Simulation summary

When a Ga atom (neighbours O at 1.82, 1.84 and 1.87 Å; H at 1.59 Å; nearest metal In at 2.87 Å; 1.59 Å from the defect) at an O vacancy holding one H (charge -1; as H on metal; the missing O was bonded to 1 In, 2 Ga and 1 Zn; nearest metals Ga at 1.8 Å, Ga at 2.1 Å, In at 2.3 Å, Zn at 2.4 Å and In at 3.7 Å) in amorphous InGaZnO4 is calculated with HSE06 ΔSCF on r2SCAN geometries (remark: not checked against measurements; a learned potential made the glass; metals trap two of the electrons, and in HSE06 such forms are almost never as stable as charge +1; without the cell's charged background, about 0.2 eV higher per unit of positive charge), the core-level Ga 2p binding-energy shift (relative to its element's mean in the defect-free film) is -0.32 eV.